Computed values

compound; symmetry; case; method; remark; result
half-Heusler FeTiTe; -; -; r2SCAN; -; static relative permittivity 35.4
lithium orthotantalate; Pmn21, orthorhombic; -; r2SCAN; signs depend on the cell's orientation; "piezoelectric modulus e15 -0.15 C/m2; piezoelectric modulus e24 -0.16 C/m2; piezoelectric modulus e31 -0.30 C/m2; piezoelectric modulus e32 -0.25 C/m2; piezoelectric modulus e33 1.28 C/m2"
Ag3TaTe2Se2; Cmm2, orthorhombic; -; r2SCAN+rVV10; -; volume 30.5 Å3/atom
CuGe2P3; Cc, monoclinic; holes; r2SCAN with spin–orbit coupling; The undoped crystal's own electrons and holes change the coefficient by 10 μV/K or more up to 10¹⁸ per cm³ at 300 K, up to 10¹⁹ at 600 K and up to 10²⁰ at 900 K, and the second set's often at heavier doping and lower temperature too. Those values, of which some even have their sign reversed, hang on the gap, and on giving electrons and holes the same relaxation time. r2SCAN usually makes a gap too narrow. HSE06 gives these bands a gap of 0.64 eV; "peak relaxation-time-normalized power factor at room temperature 8.5 ×10¹⁰ W/(m K² s); peak relaxation-time-normalized power factor at 600 K 25 ×10¹⁰ W/(m K² s); peak relaxation-time-normalized power factor at 900 K 45 ×10¹⁰ W/(m K² s)"
SnTaO3; C2, monoclinic; -; r2SCAN; -; Fermi-level DOS including spin-orbit effects 0.00 per eV per atom
AgCu2TaSe4; P-42m, tetragonal; holes; r2SCAN with spin–orbit coupling; -; "thermoelectric power at 600 K and a carrier density of 1e+18 cm⁻³ 640 uV/K; thermoelectric power at 600 K and a carrier density of 1e+19 cm⁻³ 442 uV/K; thermoelectric power at 600 K and a carrier density of 1e+20 cm⁻³ 253 uV/K; thermoelectric power at 600 K and a carrier density of 1e+21 cm⁻³ 106 uV/K"
AgCuScF6; C2/c, monoclinic; -; r2SCAN and HSE06; -; "wavenumber of the most intense infrared band 402 cm⁻¹; maximum IR mode intensity 540 km/mol; total intensity of the IR-active modes 2499 km/mol; max. polar LO freq. 599 cm⁻¹"
Ba4FeTaO8; Cmmm; -; r2SCAN+U and HSE06; -; static relative permittivity 27.3
CaZrGeO5; P-1, triclinic; at 300 K; r2SCAN; -; "phonon thermal conductivity 2.8 W/mK; phonon thermal conductivity of the isotopically pure crystal 2.8 W/mK; polycrystalline lattice thermal conductivity (100 nm grain size) 2.4 W/mK; thermal diffusivity α (lattice only) 1.2 mm²/s; isochoric heat capacity per unit volume 2.37 MJ/(m³ K); heat-capacity-weighted anharmonic phonon linewidth as a percentage of frequency 3.5"
YbCuBi; P63mc, hexagonal; -; r2SCAN with spin–orbit coupling; The undoped crystal's own electrons and holes change the coefficient by 10 μV/K or more up to 10²¹ per cm³ at 300 K, up to 10²¹ at 600 K and up to 10²¹ at 900 K, and the second set's often at heavier doping and lower temperature too. Those values, of which some even have their sign reversed, hang on the overlap, and on giving electrons and holes the same relaxation time. r2SCAN can close a real gap. HSE06 gives these bands no gap; "undoped Seebeck coefficient at room temperature in the density-of-states scattering model -81 uV/K; undoped Seebeck coefficient at 600 K in the density-of-states scattering model -71 uV/K; undoped Seebeck coefficient at 900 K in the density-of-states scattering model -55 uV/K"
sodium diselenide; P63/mmc, hexagonal; -; HSE06 with spin–orbit coupling; -; undoped Seebeck coefficient at 900 K in the density-of-states scattering model -706 uV/K
Ag2SiSe3; Cc, monoclinic; electrons as charge carriers; HSE06 with spin–orbit coupling; -; "thermoelectric power at 600 K and a carrier density of 1e+18 cm⁻³ -389 uV/K; thermoelectric power at 600 K and a carrier density of 1e+19 cm⁻³ -200 uV/K; thermoelectric power at 600 K and a carrier density of 1e+20 cm⁻³ -65 uV/K"